First-principles data

1. S replacing Al at the metastable configuration of the θ-CuAl₂ Σ5 (310)[001] symmetric tilt GB, solute concentration at the boundary of 1 atom/0.91 nm²: DFT-PBEsol (remark: not checked against measurements; the solute relaxes over 1 Å off that site) solute segregation energy to the energetically preferred site from a substitutional site in bulk CuAl₂ (negative if bound) -1.51 eV